First-principles data

crystal & case & theory & remark & energy of the initial state relative to the neutral passivated site alone and HF in the gas [eV] & energy of the final state relative to the neutral passivated site alone and HF in the gas [eV] & reaction energy from separated reactants to separated products [eV] \\
\hline
trivalent silicon defect bonded to three oxygen atoms near the SiO2/Si(001) interface in model 3 & 3.6 Å into the amorphous SiO2 from interface 2, total charge 0, reaction: Si-H + HF → Si-F + H2 & HISS & one path at one site in one model; not checked against measurements & -0.36 & -1.25 & -1.36 \\